Crystal	System	Theory	Remark	Removal energy at the easiest site found, with any ligands taken from the surface [eV]
Si(110), with one H on each top Si atom, after adsorbing 6.4 H per nm²	removal of one surface atom as SiH2(g), 1.25 nm² cell	RPBE//r2SCAN+rVV10	not checked against measurements; a rebuilt layer, which a real surface needn't reach; an upper bound	2.33